compound & system & method & remark & result \\
\hline
a-HfO$_2$ slab with 6.7 surface OH per nm² & reaction O-H* + ZrCl4 → O-ZrCl3* + HCl at a full inhibitor layer of aniline (bound by aniline + OH* → C6H6N* + H2O; 4.2 per nm²), in-plane cell area 1.19 nm² & r2SCAN+rVV10 & not checked against measurements; one patch of a glass that a learned potential made & apparent barrier (transition state vs. separated reactants) 0.56 eV; E$_{TS}$ − E$_{IS}$, with the adsorbed state as initial state (IS) 1.21 eV; shift of the transition-state energy by the inhibitor, inhibited less uninhibited surface, each at its best site 2.24 eV; ΔE$_r$ for forming the adsorbed products from the non-interacting reactants -0.65 eV; reaction energy including product desorption, relative to the separated reactants -0.38 eV \\
amorphous MoO3 with 4.1 OH per nm² (a model of molybdenum's native oxide), carrying the product of O-H* + MoOF4 → O-MoOF3* + HF & reaction MoOF3* + H2 → MoHOF2* + HF, 1.46 nm² cell & ωB97M-V//r2SCAN+rVV10 & not checked against measurements; one patch of a glass that a learned potential made; the precursor's own reaction is doubtful & reaction energy including product desorption, relative to the separated reactants 0.92 eV \\
clean W(110) & reaction SiH2I2 → SiH2I* + I* at a full inhibitor layer of aniline (bound by aniline → C6H6N* + ½ H2; 2.7 per nm²), less one molecule per cell,, in-plane cell area 1.48 nm² & rev-vdW-DF2//r2SCAN+rVV10 & not checked against measurements; its electronic state is in doubt & ΔE$_r$ for forming the adsorbed products from the non-interacting reactants -4.15 eV \\
a-Al$_2$O$_3$ slab with 7.2 surface OH per nm² & reaction O-[C6H12BO2]* + MoO2Cl2 → O-MoOCl2(O[C6H12BO2])* at a full inhibitor layer of pinacolborane (bound by HBpin + H* → BC6H12O2* + H2; 2.7 per nm²), less one molecule per cell,, in-plane cell area 1.11 nm² & r2SCAN+rVV10 & one patch of a glass that a learned potential made; the slab has a lower form & shorter reacting B–O bond distance at the saddle point 1.47 angstrom; longer reacting B-O distance at the transition state 1.96 angstrom; TS bond length of the reacting Mo–O pair 2.25 angstrom \\